Computed values

Crystal & Space group & Case & Theory & Remark & Result \\
\hline
orthorhombic Pb$_{2}$CdS$_{3}$ & Imm2, orthorhombic & Se substituting for S (4-fold site), 1 out of 15 & r2SCAN & - & substitutional energy 0.13 eV \\
monoclinic Sc$_{3}$ZrO$_{6}$ & P2$_{1}$/m, monoclinic & N substituting for O (site 2 of 6), 1 out of 24 & r²SCAN+D3(BJ) & - & substitutional energy 2.91 eV \\
L12 NbRu$_{3}$ & Pm$\bar{3}$m, cubic & Ag substituting for Nb, 1 out of 8 & r2SCAN & - & density of states within about 0.4 eV of the Fermi energy 1.083 states/eV per atom \\
tetragonal iron trigallide & P4$_{2}$/mnm, tetragonal & Sc substituting for Ga (2-fold site), 1 out of 24 & r2SCAN & - & substitutional energy -0.19 eV \\
hexagonal La$_{2}$Cu$_{3}$Al & P6$_{3}$/mmc, hexagonal & neutral Cu vacancy, vs. pure elements, 36 atoms/cell & PBEsol & - & energy of formation 1.08 eV \\
Mo3WReS9Te & Cm & - & r2SCAN & - & theoretical VBM–CBM gap 0.00 eV \\
monoclinic La$_{2}$ScInO$_{6}$ (0 1 0) surface & P2$_{1}$/c, monoclinic & 8.5 Å thick & PBEsol & - & E$_{surf}$ 1.19 J/m^2 \\
cubic Cu$_{3}$BiO$_{4}$ & Pm$\bar{3}$n, cubic & - & r2SCAN & - & length of lattice vector a 5.693 Å \\
rhombohedral SnGe$_{4}$SSe$_{4}$ (11$\bar{2}$0) surface & R3m, rhombohedral & 7.9 Å thick & HSE06 & - & theoretical minimum direct band gap 1.420 eV \\
hexagonal SrPtZn & P$\bar{6}$2m, hexagonal & - & LDA & - & bulk modulus B$_{0}$ 80 GPa \\
VRh$_{5}$ & - & (010) thin film, ca. 11 Å thick, outermost rhodium exchanged for ruthenium & LDA & - & workfunction 5.06 eV \\
monoclinic GeSi$_{4}$C$_{2}$ & Cm, monoclinic & neutral Si vacancy (site 1 of 8), vs. pure elements, 42 atoms/cell & r2SCAN & - & energy of formation -0.37 eV \\
trigonal ZrTiSn$_{2}$Se$_{8}$ & P3m1, trigonal & - & r²SCAN+D3(BJ) & - & length of lattice vector a 3.755 Å; c-axis length 24.63 Å \\
trigonal W$_{3}$VS$_{5}$Se$_{3}$ & P3m1, trigonal & neutral W vacancy (site 2 of 3), 36-atom host supercell & r2SCAN & - & density of states within about 0.4 eV of the Fermi energy 0.134 states/eV per atom; DOS spin polarization near E$_{F}$ -25.88 %; net μ$_{spin}$ per cell 2.961 μ_B; largest atomic spin magnetic moment 0.979 μ_B \\
Ta2MoAlN2 & P21/m & - & r²SCAN+SOC & - & density of states within about 0.4 eV of the Fermi energy 0.360 states/eV per atom \\
monoclinic GeSi$_{2}$ (1 0 0) surface & P2$_{1}$/m, monoclinic & film thickness: 11.0 Å, termination: H & r²SCAN+rVV10 & - & conduction band minimum below the vacuum level 3.65 eV \\
trigonal Ta$_{2}$NbWCo$_{8}$ & P3m1, trigonal & neutral Co vacancy (site 1 of 4), 36-atom host supercell & PBEsol & - & density of states within about 0.4 eV of the Fermi energy 1.446 states/eV per atom; DOS spin polarization near E$_{F}$ -6.13 %; net μ$_{spin}$ per cell 4.929 μ_B; largest atomic spin magnetic moment 0.618 μ_B \\
rhombohedral calcium metagermanate (11$\bar{2}$0) surface & R$\bar{3}$, rhombohedral & 7.7 Å thick & HSE06 & - & ionization energy 7.02 eV \\
monoclinic Ga$_{2}$AlAs$_{2}$Sb & Pm, monoclinic & neutral Al vacancy (next to 3 As and 1 Sb), vs. pure elements, 24 atoms/cell & SCAN+rVV10 & doubtful: it includes the strain energy of another functional's geometry & energy of formation 3.25 eV \\
monoclinic Mo$_{5}$S$_{7}$SeTe$_{2}$ & Cm, monoclinic & isolated sheet, 1 ML & r²SCAN+D3(BJ) & doubtful & ionization energy 5.69 eV \\
monoclinic Y$_{4}$NiPd$_{2}$PtAs$_{4}$ & Pm, monoclinic & - & LAK & - & density of states within about 0.4 eV of the Fermi energy 0.320 states/eV per atom \\
indium monoantimonide & - & Rh substituting for In, 1 out of 16 & LDA+U & doubtful & net μ$_{spin}$ per cell 1.136 μ_B; largest atomic spin magnetic moment 0.313 μ_B \\
cubic silver astatide (1 1 0) surface & F$\bar{4}$3m, cubic & 7.0 Å thick & HISS & - & ionization energy 6.27 eV \\
RbLiBr2 & Immm & (100) surface, 6.4 Å film & PBEsol & - & E$_{surf}$ 0.26 J/m^2 \\
trigonal Nb$_{6}$Mn$_{3}$O$_{11}$ & P$\bar{3}$m1, trigonal & - & sX-LDA & not the ground state & theoretical largest E$_{g}$ near the Fermi energy 0.902 eV; theoretical energy gap between occupied and unoccupied states 0.902 eV; largest atomic spin magnetic moment 4.673 μ_B \\
monoclinic WMoS$_{3}$Se & Pm, monoclinic & isolated sheet, 2L & rev-vdW-DF2 & - & mean nearest-neighbour distance 2.430 Å; thickness between the outermost atoms 9.568 Å; avg. interlayer spacing 6.270 Å \\
tetragonal Pd$_{23}$SiIn$_{8}$ & I$\bar{4}$m2, tetragonal & - & r²SCAN+SOC & - & density of states within about 0.4 eV of the Fermi energy 0.400 states/eV per atom \\
monoclinic In$_{3}$Al$_{2}$P$_{3}$Sb$_{2}$ (0 1 0) surface & Cm, monoclinic & 8.4 Å thick & PET-MAD-S 1.6 (machine-learned potential) & - & E$_{surf}$ 0.60 J/m^2 \\
orthorhombic Mg$_{2}$YAg & Cmcm, orthorhombic & Ti substituting for Y, 1 out of 8 & r2SCAN & - & substitutional energy 1.66 eV \\
CdHg3Se3Te & R3m & neutral Te-on-Cd antisite, 32-atom cell, from the pure elements & r²SCAN+D3(BJ) & - & energy of formation 2.62 eV \\
orthorhombic MoSSe & Pmma, orthorhombic & - & LDA & doubtful: it includes the strain energy of another functional's geometry & formation energy -0.92 eV per atom \\
CrMn2AuN & P2 & Ag dopant on an Au site, 1 out of 6 & PBEsol & - & density of states within about 0.4 eV of the Fermi energy 0.832 states/eV per atom; net μ$_{spin}$ per cell 0.067 μ_B; largest atomic spin magnetic moment 2.668 μ_B \\